Simulation summary

Hf2MnRu in P4/mmm
functional: DFT (r2SCAN)
unscreened Drude plasma energy: 3.37 eV
minimum unscreened plasma energy over polarizations: 2.84 eV
first (lowest) plasmon energy: 13.23 eV
plasmonic figure of merit −ε′/ε″ at 633 nm: 0.03
solar energy absorption of an opaque layer: 41 %
light transmittance τ_v of a 10 nm layer: 24 %

Mg2RhHg2 in I4/mmm, #139
functional: DFT (r2SCAN)
unscreened Drude plasma energy: 6.26 eV
minimum unscreened plasma energy over polarizations: 5.78 eV
first (lowest) plasmon energy: 7.43 eV
plasmonic figure of merit −ε′/ε″ at 633 nm: 0.73
solar energy absorption of an opaque layer: 29 %
light transmittance τ_v of a 10 nm layer: 23 %

1T-Nb2CS2 in P-3m1
functional: r2SCAN+rVV10
unscreened Drude plasma energy: 3.88 eV
minimum unscreened plasma energy over polarizations: 1.13 eV
first (lowest) plasmon energy: 22.11 eV
solar energy absorption of an opaque layer: 53 %
light transmittance τ_v of a 10 nm layer: 42 %
hyperbolic bandwidth: 0.83 eV

TaNb2B4 in Immm, #71
functional: DFT (r2SCAN)
unscreened Drude plasma energy: 5.92 eV
minimum unscreened plasma energy over polarizations: 5.57 eV
first (lowest) plasmon energy: 23.52 eV
plasmonic figure of merit −ε′/ε″ at 633 nm: 0.01
solar energy absorption of an opaque layer: 39 %
light transmittance τ_v of a 10 nm layer: 25 %